Simulation summary

In2B2Al3As7 (No. 160) was studied in PET-OMat-S (machine-learned potential), where its shear modulus (Hill average) equals 34.43 GPa, its Young's modulus (Hill average) equals 88.07 GPa, its elastic constant C11 equals 104.1 GPa, its elastic constant C12 equals 42.44 GPa, its elastic constant C13 equals 39.92 GPa and its elastic constant C33 equals 152.8 GPa.
Within MACE-MPA-0 (machine-learned potential), Ni5Au2Sb (No. 139) is found to have a shear modulus (Hill average) of 51.43 GPa, a Young's modulus (Hill average) of 139.2 GPa, an elastic constant C11 of 210.3 GPa, an elastic constant C12 of 128.6 GPa, an elastic constant C13 of 139.3 GPa and an elastic constant C33 of 191.1 GPa.
Within PET-OMat-S (machine-learned potential), Pb4MgS2Se3 (No. 166) is found to have a shear modulus (Hill average) of 23.96 GPa, a Young's modulus (Hill average) of 62.00 GPa, an elastic constant C11 of 75.12 GPa, an elastic constant C12 of 31.39 GPa, an elastic constant C13 of 40.18 GPa and an elastic constant C33 of 78.11 GPa.
Within PET-MAD-S 1.6 (machine-learned potential), copper germanium sulphide (No. 8) (Cm order) is found to have a shear modulus (Hill average) of 24.77 GPa, a Young's modulus (Hill average) of 66.74 GPa, a highest zone-centre vibration of the computed cell of 368.1 cm⁻¹, an energy relative to the Imm2 order of 90.43 meV/atom, a Poisson's ratio (Hill average) of 0.347 and a longitudinal speed of sound in a polycrystal of 4.891 km/s. When Cu2GeS3 (high-temperature cubic, F-43m) is measured, the longitudinal speed of sound is 5.66 km/s (polycrystal, ultrasonic).